DFT results

Q: What does DFT-PBEsol give for anatase TiO2 with 1 Ba for Ti and 2 Ta for Ti in 8 formula units (lowest arrangement found, stress-free, space group P2, the ideal anatase cell's axes a ≤ b, single domain at 0 K and fixed strain) (remark: the same calculation in r2SCAN+rVV10 missed its lab check)?
A: The lowest principal static k-value is 20.5, the second-largest eigenvalue of the total (electronic + ionic) dielectric tensor is 33.0 and the maximum static dielectric eigenvalue ε_max is 47.1.

Q: What does DFT (LDA) give for Ruddlesden-Popper Ca3Hf2O7 ((001) film at 0% biaxial strain, space group Cmc21, the ideal Ruddlesden-Popper cell's axes a ≤ b) (remark: the same calculation in PBEsol on the r2SCAN+rVV10 structure missed its lab check)?
A: The a-axis high-frequency permittivity ε_∞ is 4.26, the b-axis optical permittivity is 4.26 and the cc component of the high-frequency dielectric tensor ε_∞ is 4.17.

Q: What does a mean-field microkinetic model on rev-vdW-DF2 (worse than guessing on published processes) give for molybdenum thermal ALD on the Mo(321) surface by alternating MoCl4 and NH3 pulses (doses: 10 Pa for 2 s then 100 Pa for 10 s, with 5 s purges) (remark: this model missed its lab check; every site acts as a step edge in the model; saturation is unsure, as dense layers rebuild the surface; no growth of Mo, with solid MoCl2 favoured; that may be false, as this functional puts deposition too far uphill)?
A: The net Mo gain per ALD cycle at a substrate temperature of 300 °C is 0.00 atoms/nm².

Task: estimate the DFT-PBEsol result for a boron-on-nickel substitution in nickel silicide (NiSi2) [#225] (remark: not checked against measurements; the real crystal may never be dilute in its defects).
Answer: defect formation energy relative to the lowest-energy B site at the Ni-rich limit where a native defect becomes spontaneous 0.83 eV, defect formation energy relative to the lowest-energy B site at the Si-rich limit where a native defect becomes spontaneous 0.00 eV and relative formation energy of B (most stable site = 0) at chemical potentials midway between the two limits 0.00 eV

Q: What does transition-state theory on ωB97M-V//r²SCAN+rVV10 with a CCSD(T) cluster correction give for the etch step (*Si)3SiH + HBr(g) → (*Si)3SiBr + H2(g) (HBr replacing H) on Si(111), with one H on each top Si atom (1.15 nm² cell) (remark: r2SCAN+rVV10 missed its lab check on barriers)?
A: The log10 of the reaction rate per free site (s⁻¹) from the gas at 1 Torr and 25 °C is -20.0, the log10 of the reaction rate per free site (s⁻¹) from the gas at 1 Torr and 250 °C is -10.1, the log10 of the reaction rate per free site (s⁻¹) from the gas at 1 Torr and 600 °C is -4.7 and the log10(k/s⁻¹) from the adsorbed state at 25 °C is -12.5.

Task: estimate the rev-vdW-DF2//r²SCAN+rVV10 result for the reaction O-Zr(C5H5)(NMe2)2* + H → O-Zr(C5H5)(NMe2)* + HNMe2 (ligand's removal by a hydrogen atom; following O-H* + ZrCp(NMe2)3 → O-Zr(C5H5)(NMe2)2* + HNMe2; the grafted Zr is bonded to one O of the surface) on α-cristobalite SiO2(101) with 4.9 single silanols per nm² (1.63 nm² cell) (remark: not checked against measurements; other bonds change too).
Answer: E(separated products) − E(separated reactants) -0.79 eV, E_rxn with the gaseous product still adsorbed, relative to the separated reactants -1.89 eV and energy required to desorb the gaseous product 1.10 eV

Task: estimate the PBEsol on HSE06 geometries result for an interstitial oxygen atom neighboring a boron-on-carbon substitution in 4H-SiC (4H, C(k) site, q = +2, S = 1/2, approx. Cs symmetry).
Answer: total boron spin population 0.23 electrons, total carbon spin population 0.42 electrons, total oxygen spin population 0.10 electrons and total silicon spin population 0.25 electrons

Q: What does DFT-r2SCAN give for the 11 O atoms (those within 4 Å of the defect) at interstitial H (charge -1; as H on metal; nearest metals Zn at 1.8 Å, In at 1.9 Å, Zn at 2.5 Å, Ga at 2.8 Å and In at 3.1 Å) in amorphous InGaZnO4 with a low mass density of 5.53 g cm⁻³ (remark: not checked against measurements; a learned potential made the glass; usually not the lowest form at this charge; without the cell's charged background, about 0.2 eV higher per unit of positive charge)?
A: The mean initial-state O 1s core-level shift (CLS) in binding energy vs. the same atoms without the defect is -0.24 eV.

Q: What does PBE0-D3(BJ)//ωB97X-D3(BJ) give for gaseous RuH(CO) (name: carbonylhydridoruthenium) (remark: not checked against measurements; a ground state's spin is unsure)?
A: The EA_ad is 0.87 eV and the vertical electron detachment energy of the anion is 1.70 eV.

Task: estimate the optB88-vdW on rev-vdW-DF2 geometries result for an ordered monolayer of the phosphonic acid C2H7O3P (R-PO(OH)2 → RPO3H* + ½ H2, R = ethyl) on bare (111)-oriented copper surface (remark: not checked against measurements; a small difference, which magnifies errors).
Answer: ΔE per added molecule (3.64 → 4.55 molecules/nm², ΔE < 0 favorable) -2.0 eV and ΔE per added molecule (4.55 → 5.21 molecules/nm², ΔE < 0 favorable) -0.8 eV

Task: estimate the r²SCAN-D4//ωB97X-D3(BJ) result for the gas-phase ion-pair formation e⁻ + Zn(SMe)2 → Zn(SMe)⁺ + SMe⁻ + e⁻ (remark: not checked against measurements).
Answer: thermochemical threshold at 0 K 9.42 eV

Task: estimate the r²SCAN ΔSCF result for an O atom (neighbours Ga at 1.85 Å (which has 4 O), Ga at 1.88 Å (3 O), Zn at 2.01 Å (5 O); 2.78 Å from the defect) at an O vacancy (charge 0; the missing O was bonded to 1 In, 1 Ga and 1 Zn; nearest metals Ga at 1.4 Å, In at 1.8 Å, Zn at 2.5 Å, In at 3.5 Å and In at 3.5 Å) in a-InGaZnO (In:Ga:Zn = 1:1:4) (remark: not checked against measurements; a learned potential made the glass).
Answer: O 1s XPS binding energy shift vs. the mean over O atoms in the defect-free film -0.27 eV

Task: estimate the ωB97M-V//r²SCAN+rVV10 result for InMe3 adsorbed on hydroxylated wurtzite ZnO(10-10), with 3.0 terminal OH, 3.0 bridging OH and 3.0 H2O per nm² (coverage 0.75 per nm², intact) (remark: not checked against measurements; a bond of the surface opens).
Answer: adsorption energy, defined as E(adsorbate/surface) − E(surface) − E(free adsorbate) -1.02 eV

Q: What does r²SCAN+rVV10 give for a T-phase (P42/nmc) HfO2 (110) film with 2 layers of metal ions and vacuum on both sides (indices based on a 3.6 × 3.6 × 5.2 Å unit cell, bare surfaces, symmetry preserved) (remark: not checked against measurements; keeps its phase only while its symmetry is held)?
A: The specific surface energy (mean of both faces) is 3.2 J m-2, the E − E(bulk monoclinic P21/c) is 2714.2 meV per cation, the relative energy (vs. this slab's lowest-energy structure found) is 1285 meV per cation and the absolute difference in E_vac between the top and bottom surfaces is 0.00 eV.

Q: What does CCSD(T)//ωB97X-D3(BJ) give for gaseous InOI (name: iodooxoindium) (remark: not checked against measurements; probably a little low, as the bonds to iodine come out too short)?
A: The EA_v is 1.00 eV and the vertical electron detachment energy of the anion is 3.08 eV.

Q: What does DFT-HSE06 give for PtSn4 intermetallic [#68] (r2SCAN-relaxed structure, c < a < b)?
A: The a-axis ρ₀λ figure of merit in the constant-mean-free-path approximation is 28.0 ×10⁻¹⁶ Ω m², the resistivity–mean free path product for transport along b, constant-λ approximation is 25.6 ×10⁻¹⁶ Ω m², the product of bulk resistivity and electron mean free path for current along c, with constant mean free path is 23.9 ×10⁻¹⁶ Ω m² and the resistivity-mean free path product ρλ in the constant-λ approximation (from the orientationally averaged conductivity) is 25.7 ×10⁻¹⁶ Ω m².

Task: estimate the transition-state theory on ωB97M-V//PBE0-D3(BJ) result for the gas-phase reaction Ti(iBu)Cl3 → TiHCl3 + Me2C=CH2 (remark: not checked against measurements; the saddle lies below the separated products).
Answer: log10 of the high-pressure-limit rate constant in s⁻¹ at 200 °C 0.4, log10 of the high-pressure-limit rate constant in s⁻¹ at 300 °C 2.6 and log10 of the high-pressure-limit rate constant in s⁻¹ at 400 °C 4.2

Q: What does HSE06 on r²SCAN geometries give for a Zn atom (bonded to 4 O at 1.90 to 2.04 Å) in amorphous In-Ga-Zn oxide (In:Ga:Zn = 1:3:2) (defect-free, quenched sample 5) (remark: such values missed their lab check; a learned potential made the glass; the sign means little, as η is near 1)?
A: The C_Q(⁶⁷Zn) is 21.0 MHz.

Q: What does RPBE + transition-state theory with a kT/h prefactor give for threefold-coordinated Si atom bonded to two Si and one O, close to the SiO2/Si(001) interface (1.2 Å into the Si from interface 1, total charge 0, reaction: Si-H + HF → Si-F + H2) (remark: one path at one site in one model; not checked against measurements)?
A: The log10 of the backward rate constant in s⁻¹, including ZPE correction, at 125 °C is -19.2 and the log10 of the backward rate constant in s⁻¹, including ZPE correction, at 400 °C is -5.9.

Task: estimate the DFT (LDA) result for (Nb, N)-codoped Hf0.5Zr0.5O2 in the antipolar Pbca structure (12.5% cation and 6.25% anion substitution, respectively) (fully relaxed, single Hf14Zr14Nb4O60N4 SQS) (remark: not checked against measurements).
Answer: energy relative to the polar orthorhombic Pca2_1 phase -7.0 meV per formula unit

Task: estimate the DFT-r2SCAN result for cerium-doped HfO2 in the polar Pca2_1 phase, Ce on 9.38% of cation sites (zero stress, single Hf29Ce3O64 SQS, homogeneous polarization switching via the tetragonal phase) (remark: not checked against measurements).
Answer: switching barrier E_b 63.0 meV per formula unit, energy of the switched state relative to the initial state, with the dopant sites unchanged 3.3 meV per formula unit and switched charge density along c divided by two (P_s) 48.2 μC/cm2

Task: estimate the DFT-HSE06 result for one added water molecule (whole or as two hydroxyls) in amorphous Ga-Zn oxide (Ga:Zn = 2:1) (at a site beside a void where it rests at charge 0 as two hydroxyls, with O bonded to Zn at 1.99 Å, Zn at 2.00 Å, Zn at 2.18 Å, and O bonded to Zn at 2.01 Å, Zn at 2.04 Å, Ga at 2.12 Å) (remark: a learned potential made the glass; not checked against measurements, and a related check on crystals missed; one site in one model).
Answer: E(2 OH) − E(intact molecule) -1.01 eV

Task: estimate the LAK + Boltzmann transport with a constant mean free path result for scandium platinum germanide (ScPtGe) [#62] (r2SCAN-relaxed structure, b < a < c) (remark: the same calculation in r2SCAN missed its lab check; so anisotropic that a polycrystal's value can lie far from the mean).
Answer: apparent charge-carrier density from the modulus of the mean Hall constant at 295 K 2.44 ×10²² cm⁻³ and Hall mobility per nanometre of carrier mean free path (T = 295 K) 1.43 cm²/Vs

Task: estimate the RPBE on rescaled r²SCAN geometries result for a freestanding 3.11-nm-thick (111)-oriented thin film of Ir [#225] (14 layers of atoms, upper face decorated with ordered hydrogen adatoms (7.8 nm⁻²), J ∥ [10-1], T = 300 K) (remark: not checked against measurements).
Answer: Sharvin conductance per width G_Sh/W at a Fermi-level offset of -0.2 eV 58.3 G₀/nm, Sharvin conductance per width G_Sh/W at a Fermi-level offset of -0.1 eV 58.1 G₀/nm, Sharvin conductance per width G_Sh/W at a Fermi-level offset of +0.1 eV 59.3 G₀/nm and Sharvin conductance per width G_Sh/W at a Fermi-level offset of +0.2 eV 58.0 G₀/nm

Q: What does DFT-r2SCAN give for Si on Hf's site next to a vacancy of O in HfZrO4 [Pc] (an ordered alloy, in its lowest form at each charge) (remark: not checked against measurements)?
A: The trace of the relaxation volume tensor for q = -1, E_F at the VBM is 2.9 Å^3 and the V_rel (q = -1, E_F = CBM) is 0.8 Å^3.

Task: estimate the DD-RSH-CAM result for an interstitial platinum atom in Si2ON2 [#36].
Answer: shortest Pt–N separation, defect charge +2 2.06 Å, shortest Pt–N separation, defect charge +1 2.29 Å, shortest Pt–N separation, defect charge 0 2.24 Å, shortest Pt–Si separation, defect charge -2 2.39 Å and shortest Pt–Si separation, defect charge -4 2.41 Å

Q: What does DFT-r2SCAN give for an O atom (bonded to 3 In and 1 Zn; 3.22 Å from the defect) at an O vacancy (charge +2; the missing O was bonded to 2 In and 1 Zn; nearest metals In at 2.1 Å, Zn at 2.2 Å, In at 2.6 Å, In at 3.3 Å and In at 3.4 Å) in amorphous In-Ga-Zn oxide (In:Ga:Zn = 10:1:1) (remark: such values missed their lab check; a learned potential made the glass)?
A: The ¹⁷O quadrupole coupling C_Q (eQV_zz/h) is 2.63 MHz and the electric field gradient asymmetry parameter is 0.36.

Task: estimate the a collision-limit estimate on ωB97M-V//PBE0-D3(BJ) result for the gas-phase reaction ZnHCl → ZnCl + H (remark: not checked against measurements).
Answer: upper-bound log10 k(p→∞) at 200 °C, with k in s⁻¹ -20.7, upper-bound log10 k(p→∞) at 300 °C, with k in s⁻¹ -14.2 and upper-bound log10 k(p→∞) at 400 °C, with k in s⁻¹ -9.6

Q: What does ωB97M-V/C-PCM//B3LYP-D4 give for Ge–Sn hydrolysis (cluster: GeF3-SnH3, model for: GeSn, reagent and solvent: water) (associative reaction in pure water with 3 more waters included explicitly) (remark: this method missed its lab check; in ωB97M-V/SMD it lies below a neighboring minimum, so is no barrier from that side)?
A: The Gibbs energy of the first transition state relative to the separated reactants (2 Ge-O bonds form, 25 °C) is 28.0 kJ/mol.

Task: estimate the RPBE result for an interstitial chlorine atom in molybdenum silicide (Mo5Si3) [#140] (remark: not checked against measurements; a host atom left its site as it relaxed).
Answer: defect formation energy relative to the lowest-energy Cl site at the Mo-rich limit where a native defect becomes spontaneous 3.30 eV, defect formation energy relative to the lowest-energy Cl site at the Si-rich limit where a native defect becomes spontaneous 3.29 eV and relative formation energy of Cl (most stable site = 0) at chemical potentials midway between the two limits 2.81 eV

Task: estimate the RPBE on r²SCAN geometries result for Ta on Ru's site in amorphous Ru37Ta37N26 (mean over sites) (remark: not checked against measurements; a learned potential made the glass; some hops end in hardly any well; only 1 site gave a value; sites were chosen for an easy hop of the host's atom).
Answer: vacancy-mediated migration barrier into an adjacent Ru vacancy 1.61 eV and Q − Q_self for the vacancy hop, with Ru as the self-diffusing atom (barrier difference less binding) -0.47 eV

Q: What does PBE0-D3(BJ)//ωB97X-D3(BJ) give for gaseous SiPhF3 (name: trifluoro(phenyl)silane) (remark: not checked against measurements; the ion is at best metastable; a dipole-bound anion wouldn't show in this basis)?
A: The EA_ad is 0.06 eV.